Calculated properties

compound	case	method	remark	result
gaseous Sb(CF3)2	name: bis(trifluoromethyl)antimony	ωB97M-V//ωB97X-D3(BJ)	-	Sb 5p contribution to the orbital occupied by the extra electron at the optimized anion geometry 92 %; RMS radius of the excess-electron orbital in the relaxed anion 1.8 angstrom
gaseous SbOBr	name: bromooxoantimony	ωB97M-V//ωB97X-D3(BJ)	-	Sb 5p contribution to the orbital occupied by the extra electron at the optimized anion geometry 70 %; O 2p contribution to the orbital occupied by the extra electron at the optimized anion geometry 22 %; Br 4p contribution to the orbital occupied by the extra electron at the optimized anion geometry 4 %; RMS radius of the excess-electron orbital in the relaxed anion 1.9 angstrom
gaseous SbH2(NEtMe)	name: (ethylmethylamido)dihydridoantimony	ωB97M-V//ωB97X-D3(BJ)	the ion is at best metastable	Sb 5p contribution to the orbital occupied by the extra electron at the optimized anion geometry 59 %; N 2p contribution to the orbital occupied by the extra electron at the optimized anion geometry 19 %; H 1s contribution to the orbital occupied by the extra electron at the optimized anion geometry 12 %; fraction of the relaxed anion's excess-electron orbital outside the occupied free-atom shells 5 %; RMS radius of the excess-electron orbital in the relaxed anion 2.2 angstrom
gaseous SbI2	name: antimony diiodide	ωB97M-V//ωB97X-D3(BJ)	a ground state's spin is unsure	Sb 5p contribution to the orbital occupied by the extra electron at the optimized anion geometry 75 %; I 5p contribution to the orbital occupied by the extra electron at the optimized anion geometry 24 %; RMS radius of the excess-electron orbital in the relaxed anion 2.2 angstrom